Simulation summary

Q: What does PBE give for W2SO9 [Cmmm] (at 3 GPa)?
A: The electronic DOS in a window of about ±0.4 eV centered on the Fermi energy is 0.137 states/eV per atom.

Q: What does PBE give for W2MoN3 [R3] (+1.6% biaxial strain in the (0001) plane)?
A: The electronic DOS in a window of about ±0.4 eV centered on the Fermi energy is 0.679 states/eV per atom.

Task: estimate the PBEsol result for CsOs2O6 [Fd-3m] (+3% biaxial strain in the (001) plane).
Answer: electronic DOS in a window of about ±0.4 eV centered on the Fermi energy 0.624 states/eV per atom, E_strain 19.69 meV/atom and average in-plane stress (tensile positive) 7.152 GPa

Task: estimate the LAK result for tetragonal BaPbNb2O6 [I4/mmm, tetragonal].
Answer: electronic DOS in a window of about ±0.4 eV centered on the Fermi energy 0.308 states/eV per atom